According to r2SCAN+U, Tl₂TiO₃ [Pnma, no. 62] has a calculated density of 7.47 g cm⁻³ and a signed distance to the hull of all other phases (positive above) of 37 meV per atom. In the lab, BiMn2O5 (Pbam) shows a density of 7.133 g/cm³ (pycnometry). At the r2SCAN+U level, mullite-type BiMn₂O₅ shows a calculated density of 7.08 g cm⁻³ and a signed distance to the hull of all other phases (positive above) of -49 meV per atom. According to vdW-DF3-opt2, NbTe₃ [P2₁/m, no. 11] has a calculated density of 7.32 g cm⁻³, a signed distance to the hull of all other phases (positive above) of 60 meV per atom and a density of states at the Fermi level of 0.42 per eV per atom. According to DFT (r2SCAN), La₂ZnO₂ [I4/mmm, no. 139] has a calculated density of 5.69 g cm⁻³, a signed distance to the hull of all other phases (positive above) of 92 meV per atom, an atomisation energy per atom of 5.49 eV atom⁻¹ and a density of states at the Fermi level of 0.50 per eV per atom. According to r2SCAN+rVV10, SnBi₆Sb₂Se [Imm2, no. 44] has a calculated density of 8.49 g cm⁻³, an atomisation energy per atom of 2.77 eV atom⁻¹ and a density of states at the Fermi level of 0.05 per eV per atom. According to DFT-PBEsol, La₂Y [I4/mmm, no. 139] has a calculated density of 6.10 g cm⁻³, a signed distance to the hull of all other phases (positive above) of 33 meV per atom and a density of states at the Fermi level of 2.19 per eV per atom. At the DFT (r2SCAN) level, MgTaVCoIr₂Sb₃ [Cm, no. 8] shows a calculated density of 10.52 g cm⁻³, a signed distance to the hull of all other phases (positive above) of 29 meV per atom and an atomisation energy per atom of 5.03 eV atom⁻¹. At the r2SCAN+U level, MgMnTi₃O₈ [R3m, no. 160] shows a calculated density of 3.87 g cm⁻³ and a signed distance to the hull of all other phases (positive above) of 127 meV per atom. At the DFT (r2SCAN) level, Ga₂₆O₃N₂₁ [Pm, no. 6] shows a calculated density of 5.96 g cm⁻³, a signed distance to the hull of all other phases (positive above) of 134 meV per atom, an atomisation energy per atom of 4.28 eV atom⁻¹ and a density of states at the Fermi level of 0.10 per eV per atom. According to DFT (r2SCAN), Bi2CdSe4 [Fd-3m] has a calculated density of 6.58 g cm⁻³, a signed distance to the hull of all other phases (positive above) of 38 meV per atom and an atomisation energy per atom of 2.74 eV atom⁻¹. According to DFT (r2SCAN), BaS8 [C2] has a calculated density of 2.50 g cm⁻³ and an atomisation energy per atom of 3.39 eV atom⁻¹. According to DFT (r2SCAN), AgNi₄O₅ [C2/m, no. 12] has a calculated density of 7.26 g cm⁻³, a signed distance to the hull of all other phases (positive above) of 124 meV per atom, an atomisation energy per atom of 4.47 eV atom⁻¹ and a density of states at the Fermi level of 0.14 per eV per atom.